Calculated properties

Al(hfac)I adsorbed on Al-terminated θ-CuAl2(001) (hfac: hexafluoroacetylacetonate) was studied in rev-vdW-DF2, where its max. C-C bond length (adsorbate) equals 1.53 Å and its length of the longest C-F bond within the adsorbed species equals 1.37 Å.

Within rev-vdW-DF2, cyclo-[CH(CH2CH3)CH2CH2CH2CH2] on Si-terminated CoSi2(111) is found to have a max. C-C bond length (adsorbate) of 1.55 Å.

Within rev-vdW-DF2, Si(CH3)(OC(CH3)(CHC(CH3)(O))) adsorbed on Mo(110) is found to have a max. C-C bond length (adsorbate) of 1.51 Å.

the SiH3OCH(CH2N(CH3)2)(CH3) surface species on nickel (111) was studied in rev-vdW-DF2, where its max. C-C bond length (adsorbate) equals 1.53 Å, its length of the longest C-N bond within the adsorbed species equals 1.45 Å, its internal C-H bond length of the adsorbate equals 1.14 Å, its internal C-O bond length of the adsorbate equals 1.43 Å, its internal O-Si bond length of the adsorbate equals 1.66 Å and its length of the longest Si-H bond within the adsorbed species equals 1.50 Å.

Within rev-vdW-DF2, TaCp(CO) adsorbed on Si-terminated TaSi2(10-12) (remark: the surface itself rearranges) is found to have a max. C-C bond length (adsorbate) of 1.43 Å, an internal Ta-O bond length of the adsorbate of 2.12 Å and an internal C-O bond length of the adsorbate of 1.39 Å.

Within rev-vdW-DF2, Ir(acac)3 adsorbed on Ir(111) precovered with 3.7 NH per nm² (1.61 nm² cell, acac: acetylacetonate) (remark: the search may have missed a lower arrangement of the layer) is found to have a max. C-C bond length (adsorbate) of 1.51 Å, a length of the longest Ir-O bond within the adsorbed species of 2.03 Å and a length of the longest C-O bond within the adsorbed species of 1.29 Å.

the adsorbate cyclo[CH(CH2CH3)CH2CH2CH2CH2] on a NiAl(110) slab with Al and Ni both in the terminating layer was studied in rev-vdW-DF2, where its max. C-C bond length (adsorbate) equals 1.55 Å.

Ru(CH3C(CH)C(CH2)CH3)(CO)3 adsorbed on Ru(10-11) was studied in rev-vdW-DF2 (remark: some starts fell apart, so it may be short-lived), where its max. C-C bond length (adsorbate) equals 1.51 Å and its length of the longest C-O bond within the adsorbed species equals 1.31 Å.

cyclo[CH(SiI2)CHCHCHCH] adsorbed on δ-phase Ni2Si(100) with Ni termination (axes b < a < c) was studied in rev-vdW-DF2, where its max. C-C bond length (adsorbate) equals 1.52 Å.

cyclo[CH(CH3)CH2CH2CH2CH2] adsorbed on Rh(211) was studied in rev-vdW-DF2, where its max. C-C bond length (adsorbate) equals 1.55 Å.

Within rev-vdW-DF2, Ti(N(CH3)2)Cp adsorbed on Al-terminated Al3Ti(110) is found to have a max. C-C bond length (adsorbate) of 1.43 Å.

Ti(N(CH3)2)2Cp adsorbed on Si-terminated TiSi(210) (axes b < c < a) was studied in rev-vdW-DF2, where its max. C-C bond length (adsorbate) equals 1.42 Å.